Calculated properties

With DFT (LDA), we obtain for PbSbAsO6 (space group P312) (remark: doubtful: it includes the strain energy of another functional's geometry) an energy of mixing from PbSb2O6 and PbAs2O6 in the P-31m structure of 12.98 meV/atom.